{"compound": "amorphous GeS2", "system": "reaction S-S + H2 → S-H + H-S of one molecule with one S-S bond, at one 2.05 Å bond picked for a low transition state and as typical, with the attacked S bonded to 1 S and 1 Ge, and the leaving S to 1 S and 1 Ge at an angle of 100° to the bond", "method": "r2SCAN+rVV10", "remark": "a learned potential made the glass; includes a lasting rearrangement of the glass", "zero-point contribution to the precursor-state energy (referenced to the gas-phase molecule and pristine glass) [eV]": 0.07, "ZPE-corrected minus uncorrected reaction energy (both measured from the free gas and the empty glass) [eV]": 0.16}
{"compound": "non-crystalline GeSe2", "system": "reaction Se-Se + H2 → Se-H + H-Se of one molecule with one Se-Se bond, one 2.35 Å bond taken as representative, with the attacked Se bonded to 1 Se and 1 Ge and the leaving Se bonded to 1 Se and 1 Ge at an angle of 94° to the bond", "method": "r2SCAN+rVV10", "remark": "a learned potential made the glass", "zero-point contribution to the precursor-state energy (referenced to the gas-phase molecule and pristine glass) [eV]": 0.05, "ZPE-corrected minus uncorrected reaction energy (both measured from the free gas and the empty glass) [eV]": 0.12}
{"compound": "amorphous SiOCN with 11% H (modelled as Si40O40N18C10H14)", "system": "reaction Si-N + CH3OH → Si-OCH3 + H-N of one molecule with one Si-N bond, at one 1.75 Å bond picked for a low product, with the attacked Si bonded to 2 O and 2 N, and the leaving N to 3 Si at angles of 125° and 126° to the bond", "method": "r2SCAN+rVV10", "remark": "the glass is a bond-switching model", "zero-point contribution to the precursor-state energy (referenced to the gas-phase molecule and pristine glass) [eV]": 0.05, "ZPE of the transition state minus that of the free gas and the empty glass [eV]": -0.06, "ZPE-corrected minus uncorrected reaction energy (both measured from the free gas and the empty glass) [eV]": 0.08}
{"compound": "non-crystalline Zn2SiO4", "system": "reaction Si-O + CH3OH → Si-OCH3 + H-O of one molecule with one Si-O bond, for a representative 1.62 Å bond between the Si under attack (bound to 4 O) and the leaving-group O (bound to 1 Si and 2 Zn, at 120° and 141° to the bond)", "method": "r2SCAN+rVV10", "remark": "a learned potential made the glass; other bonds change too", "zero-point contribution to the precursor-state energy (referenced to the gas-phase molecule and pristine glass) [eV]": 0.13, "ZPE-corrected minus uncorrected reaction energy (both measured from the free gas and the empty glass) [eV]": 0.15}
{"compound": "non-crystalline Si2N2O", "system": "reaction Si-N + H2S → Si-SH + H-N of one molecule with one Si-N bond, a single 1.69 Å bond taken as typical, Si under attack has 3 Si–N and 1 Si–O bonds, leaving N bridges 3 Si with angles of 121° and 139° to the attacked bond", "method": "r2SCAN+rVV10", "remark": "a learned potential made the glass; other bonds change too", "zero-point contribution to the precursor-state energy (referenced to the gas-phase molecule and pristine glass) [eV]": 0.15}
{"compound": "Si52N56H16 supercell representing Si-rich amorphous SiN:H with 13 at% H", "system": "reaction Si-Si + NH3 → Si-NH2 + H-Si of one molecule with one Si-Si bond, at a representative 2.36 Å Si–Si bond, attacked Si coordinated by 1 H, 2 N and 1 Si, leaving Si by 3 N and 1 Si at 104°, 107° and 116° to the bond", "method": "r2SCAN+rVV10", "remark": "the glass is a bond-switching model", "zero-point contribution to the precursor-state energy (referenced to the gas-phase molecule and pristine glass) [eV]": 0.15, "ZPE of the transition state minus that of the free gas and the empty glass [eV]": -0.01, "ZPE-corrected minus uncorrected reaction energy (both measured from the free gas and the empty glass) [eV]": 0.06}
{"compound": "borophosphosilicate glass (BPSG) with 3 B and 2 P atoms per 14 Si atoms (Si28B6P4O75 cell)", "system": "reaction P-O + HCl → P-Cl + H-O of one molecule with one P-O bond, single representative site, bond length 1.56 Å, bond angle 138° at the leaving O, nearest neighbors 4 O for the attacked P and 1 P and 1 Si for the leaving O", "method": "r2SCAN+rVV10", "remark": "the glass is a bond-switching model", "zero-point contribution to the precursor-state energy (referenced to the gas-phase molecule and pristine glass) [eV]": 0.05, "ZPE-corrected minus uncorrected reaction energy (both measured from the free gas and the empty glass) [eV]": 0.14}
{"compound": "non-crystalline HfAl2O5", "system": "reaction Hf-O + NH3 → Hf-NH2 + H-O of one molecule with one Hf-O bond, one Hf–O bond (3.89 Å, chosen for a low saddle-point energy), Hf under attack 6-fold coordinated by O, leaving O shared by 1 Al and 2 Hf at 64°, 67° and 134° to the bond", "method": "r2SCAN+rVV10", "remark": "a learned potential made the glass; other bonds change too; counted from a lower form of the glass", "zero-point contribution to the precursor-state energy (referenced to the gas-phase molecule and pristine glass) [eV]": 0.15}